TASK run on BaAg2SiSe2Te2 in C2, (100) surface, 14.7 Å film (remark: doubtful: the cells may differ in a second way, such as a distortion that only some of them made, so their differences needn't come from the stated change) finished: ionization energy = 5.22 eV
HSE12s+SOC run on AuBa2N in R-3m, no. 166, (11-20) surface plane, slab thickness = 14.0 Å finished: ionization energy = 2.99 eV
HISS run on NbK2RbO4 in I-42m, no. 121, (100) surface plane, slab thickness = 11.8 Å finished: ionization energy = 6.58 eV
r2SCAN run on HfS2 (hafnium disulfide), free-standing 2D crystal finished: ionization energy = 6.73 eV
SG4 run on In5NAs3Sb in R3m, (11-20) surface, 4.2 Å film finished: ionization energy = 5.11 eV
LDA run on PbMgS2 in R-3m, no. 166, (11-20) surface plane, slab thickness = 5.8 Å finished: ionization energy = 4.48 eV
r2SCAN run on YPSe4, free-standing 2D crystal finished: ionization energy = 6.30 eV
r2SCAN run on CoC4N2H4Cl2, neutral carbon vacancy defect (v_{C}) in a sheet, supercell size: 26 atoms (remark: doubtful) finished: ionization energy = 5.42 eV
PBEsol run on Ga4AlSb5 in I-4m2, (100) surface, 4.3 Å film finished: ionization energy = 4.91 eV
PBEsol run on Sn4Pb2S3Se3 in P-3m1, no. 164, (10-10) surface plane, slab thickness = 7.2 Å finished: ionization energy = 4.87 eV
HSEsol run on LaHBr2 in P63/mmc, sheet, 2 layers finished: ionization energy = 7.80 eV
HSE06 run on Li2PbF6 (lithium hexafluoroplumbate) in P-31m, no. 162, (11-20) surface plane, slab thickness = 10.1 Å finished: ionization energy = 9.11 eV
HSEsol+SOC run on BiSb2GaSe6 in Cm, no. 8, free-standing 2D crystal, thickness 1 layer (remark: doubtful) finished: ionization energy = 5.94 eV
HSE06 run on TlCs2Cl5 in I4mm, no. 107, (100) surface plane, slab thickness = 15.4 Å finished: ionization energy = 8.00 eV
r2SCAN run on Pb6S5Te in C2/m, (100) surface, 10.4 Å film finished: ionization energy = 4.23 eV
HISS run on PdSeO3 in C2/m, sheet, 1 layer finished: ionization energy = 6.71 eV
vdW-DF-cx run on Ni2P2O7 (nickel pyrophosphate) in C2/m, no. 12, (110) surface plane, slab thickness = 9.9 Å (remark: not the ground state) finished: ionization energy = 6.26 eV
HISS run on Pb6Se5 in C2/m, (010) surface, 12.6 Å film (remark: doubtful: this k-mesh is coarse for a metal) finished: ionization energy = 4.55 eV
HISS run on FeSr2O3 in Immm, no. 71, (010) surface plane, slab thickness = 7.6 Å finished: ionization energy = 3.93 eV
r2SCAN run on Sb4STe5, neutral tellurium vacancy defect (v_{Te}) (site 5 of 5) in a sheet, supercell size: 20 atoms (remark: doubtful) finished: ionization energy = 4.90 eV
r2SCAN run on NaKC2 in Pnma, no. 62, (010) surface plane, slab thickness = 8.2 Å finished: ionization energy = 4.88 eV
r2SCAN run on LiAuH2 in R-3m, (10-10) surface, 9.1 Å film finished: ionization energy = 4.30 eV
mBEEF run on SbSe2, bismuth dopant on a selenium site (Bi_{Se}) (3-fold site) in a sheet, 1 in every 48 substituted (remark: doubtful) finished: ionization energy = 5.22 eV
LDA run on BiF3 (bismuth trifluoride) in Cmcm, no. 63, (110) surface plane, slab thickness = 13.7 Å finished: ionization energy = 7.77 eV